Calculated properties

MS-B86bl predicts that Ba2ZrFeO6 (Fm-3m) has a calculated E_g of 0.00 eV.
AM05 gives Ga3Al2As4Sb (R3m) a calculated E_g of 0.00 eV.
DD-r2SCANH predicts that monoclinic NbOCl2Br (C2/m) (under an applied pressure of 4 GPa) has a calculated E_g of 3.55 eV.
PBEsol+DMFT gives orthorhombic Nb2Co5Ni (Cmmm) a calculated E_g of 0.00 eV.
vdW-DF2 predicts that trigonal TiTaSnSe6 (P3m1) (in the HfTaSnSe6 lattice) has a calculated E_g of 0.00 eV.
DFT-r2SCAN predicts that BaWSe4 (I41/amd) has a calculated E_g of 1.25 eV.
r2SCAN+D3(BJ)-ATM predicts that Ba3Lu2Se6 (I4/mmm) has a calculated E_g of 1.53 eV.
HSE03 gives orthorhombic ZrHf3C4 (Cmmm) (in the ZrTa3C4 lattice) a calculated E_g of 0.00 eV.